At the PBEsol+DMFT level, cubic RuO2 (space group Pa-3) shows a largest paramagnetic-state d-shell local moment at long times of 0.525 μB and a largest instantaneous d-electron local moment of 1.677 μB.